DFT results

Within r²SCAN, MnNaF5 (C2/c) is found to have a D_calc of 3.08 g/cm^3, an energy above the convex hull of competing phases of 22 meV per atom and a cohesive energy per atom of 4.03 eV atom⁻¹.
V3Ta2B4P3 (P-6m2) was studied in r²SCAN, where its D_calc equals 8.08 g/cm^3, its energy above the convex hull of competing phases equals 66 meV per atom, its cohesive energy per atom equals 6.23 eV atom⁻¹ and its density of states at the Fermi level equals 0.34 per eV per atom.
SiCH6Br2 (P-1) was studied in r²SCAN+D4, where its D_calc equals 2.24 g/cm^3.
IrZr (Pnma) was studied in r²SCAN, where its D_calc equals 12.82 g/cm^3, its energy above the convex hull of competing phases equals 19 meV per atom, its cohesive energy per atom equals 7.36 eV atom⁻¹ and its density of states at the Fermi level equals 0.51 per eV per atom.
Experimentally, Sr2N (R-3m) has a density of 3.547 g/cm³ (X-ray). Within r²SCAN+rVV10, Sr2N (strontium subnitride) (R-3m) is found to have a D_calc of 3.57 g/cm^3, an energy above the convex hull of competing phases of -94 meV per atom, a cohesive energy per atom of 3.62 eV atom⁻¹ and a density of states at the Fermi level of 0.29 per eV per atom.
Within r²SCAN, PdLi3H7 (Cm) is found to have a D_calc of 2.12 g/cm^3 and an energy above the convex hull of competing phases of 96 meV per atom.
Ag2LiF4 (I-42m) was studied in r²SCAN, where its D_calc equals 4.98 g/cm^3, its energy above the convex hull of competing phases equals 74 meV per atom and its cohesive energy per atom equals 3.28 eV atom⁻¹.
Within r²SCAN, VTiC2 (R-3m) is found to have a D_calc of 5.39 g/cm^3, a cohesive energy per atom of 6.91 eV atom⁻¹ and a density of states at the Fermi level of 0.40 per eV per atom.
Zn2AgCu (Fm-3m) was studied in r²SCAN, where its D_calc equals 8.94 g/cm^3, its energy above the convex hull of competing phases equals 68 meV per atom, its cohesive energy per atom equals 2.45 eV atom⁻¹ and its density of states at the Fermi level equals 0.23 per eV per atom.
Measurements on Na2Se2 (P63/mmc) find a density of 3.35 g/cm³ (Li2O2 type). Na2Se2 (sodium diselenide) (P63/mmc) was studied in r²SCAN+rVV10, where its D_calc equals 3.43 g/cm^3, its energy above the convex hull of competing phases equals -12 meV per atom and its cohesive energy per atom equals 2.90 eV atom⁻¹.
Within r²SCAN, MgSnO3 (magnesium metastannate) (R3c) is found to have a D_calc of 5.70 g/cm^3 and a cohesive energy per atom of 5.01 eV atom⁻¹.
NaCl-type rhodium monohydride (spin polarisation off) was studied in GGA-PBE, where its D_calc equals 10.48 g/cm^3, its cohesive energy per atom equals 3.94 eV atom⁻¹ and its density of states at the Fermi level equals 1.30 per eV per atom.
PdBe3 (P63/mmc) was studied in r²SCAN, where its D_calc equals 5.70 g/cm^3, its cohesive energy per atom equals 4.18 eV atom⁻¹ and its density of states at the Fermi level equals 0.258 per eV per atom.
BaCu2TiS4 (Pma2) was studied in GGA-PBE, where its D_calc equals 3.76 g/cm^3, its energy above the convex hull of competing phases equals -38 meV per atom and its cohesive energy per atom equals 4.50 eV atom⁻¹.
Within r²SCAN+rVV10, TaBiSr2O6 (P21/c) is found to have a D_calc of 7.55 g/cm^3, an energy above the convex hull of competing phases of 25 meV per atom and a cohesive energy per atom of 6.02 eV atom⁻¹.
Within GGA-PBE, double perovskite BiYBa2O6 (Fm-3m) is found to have a D_calc of 6.80 g/cm^3, an energy above the convex hull of competing phases of 11 meV per atom and a cohesive energy per atom of 5.33 eV atom⁻¹.
In experiments on Tl3PS4 (K3PS4 type, Pnma), the density is 6.04 g/cm³ (X-ray density, X-ray diffraction). Tl3PS4 (P-421c) was studied in r²SCAN+rVV10, where its D_calc equals 5.98 g/cm^3, its energy above the convex hull of competing phases equals 45 meV per atom and its cohesive energy per atom equals 3.33 eV atom⁻¹.
Sn2NdSb2 (Fmmm) was studied in r²SCAN+rVV10, where its D_calc equals 7.21 g/cm^3, its energy above the convex hull of competing phases equals 51 meV per atom and its density of states at the Fermi level equals 0.38 per eV per atom.
KTaB2O6 (R-3c) was studied in r²SCAN, where its D_calc equals 4.46 g/cm^3, its energy above the convex hull of competing phases equals 11 meV per atom and its cohesive energy per atom equals 6.59 eV atom⁻¹.
Experiment gives PtO2 (P-3m1) a density of 10.2 g/cm³. alpha-PtO2 (P-3m1) was studied in r²SCAN+D4, where its D_calc equals 10.84 g/cm^3 and its energy above the convex hull of competing phases equals 64 meV per atom.
As measured, BiB3O6 (C2) has a density of 5.01 g/cm³. BiB3O6 (C2) was studied in r²SCAN+rVV10, where its D_calc equals 5.18 g/cm^3, its energy above the convex hull of competing phases equals 31 meV per atom and its cohesive energy per atom equals 6.15 eV atom⁻¹.
TaTi2SiC2 (P63/mmc) was studied in r²SCAN, where its D_calc equals 7.37 g/cm^3 and its density of states at the Fermi level equals 0.336 per eV per atom.
Within r²SCAN+rVV10, Tl2ReCl6 (Fm-3m) is found to have a D_calc of 5.81 g/cm^3, an energy above the convex hull of competing phases of -108 meV per atom and a cohesive energy per atom of 3.45 eV atom⁻¹.
Within GGA-PBE, Cr2AlO5 (C2/c) is found to have a D_calc of 4.56 g/cm^3, an energy above the convex hull of competing phases of 33 meV per atom and a cohesive energy per atom of 5.64 eV atom⁻¹.